DFT results

We ran LDA on a neutral missing lutetium atom (v_Lu) in half-Heusler BiPtLu (24-atom cell) and found that its average outward relaxation of the first-neighbor shell around the defect is 0.086 Å and its max. displacement of host atoms is 0.108 Å.